Computed values

## rhombohedral WMoS4 in R3m
PBE+D3(BJ) results
lattice constant a: 3.155 Å
lattice constant c: 36.09 Å